Task: estimate the HSE03 result for the (11-20) surface of NiSiP2 (#156) (3.4 Å thick film) (remark: doubtful: it includes the strain energy of another functional's geometry).
Answer: surface formation energy 0.93 J m-2

Task: estimate the HSE06 result for Ti3Fe5RuSi3 (#44).
Answer: volume per atom 11.5 Å^3/atom